At the r2SCAN level, a L12 FePd<sub>3</sub>(311) slab (6.9 Å thin film) shows a surface energy per unit area of 1.83 J/m2.